Within DFT-LDA, AlIn2GaO6 (space group #146) is found to have a direction-averaged hole mass mh (harmonic mean) of 1.874 m0.
Within GGA-PBEsol, In2GaAl3N6 (space group #8) (+0.8% strain applied along the [010] axis) is found to have a direction-averaged hole mass mh (harmonic mean) of 0.489 m0, a strain energy Es of 0.549 meV per atom and a longitudinal stress in uniaxial tension (+) or compression (−) of 1.888 GPa.
Within GGA-PBE, LaYAl2O6 (space group I-42m) (-1% biaxial strain in the (001) plane) is found to have a direction-averaged hole mass mh (harmonic mean) of 1.014 m0, a strain energy Es of 2.321 meV per atom and a mean in-plane stress (negative in compression) of -3.319 GPa.
Within r²SCAN, rocksalt CaS is found to have a direction-averaged hole mass mh (harmonic mean) of 0.526 m0.
ScInSi2O7 (space group #5) (under biaxial strain of -1% in the (010) plane) was studied in GGA-PBE, where its direction-averaged hole mass mh (harmonic mean) equals 2.339 m0.
CsKHCl (space group P4mm) was studied in r²SCAN, where its direction-averaged hole mass mh (harmonic mean) equals 1.142 m0.
Within rev-vdW-DF2, ordered SnS0.25Se0.75 (space group #6) is found to have a direction-averaged hole mass mh (harmonic mean) of 0.331 m0.
Within r²SCAN+rVV10, ordered Na1.5Li0.5O (space group #224) (remark: doubtful) is found to have a direction-averaged hole mass mh (harmonic mean) of 4.532 m0.